DFT results

DFT-r2SCAN gives VNi5Be2 (P4/mmm) a maximum local magnetic moment of 0.81 μB, a spontaneous magnetization of 0.15 T, a magnitude of the spin polarization at the Fermi level of 65 % and an E(lowest non-FM order) − E(FM) of 2 meV per magnetic atom.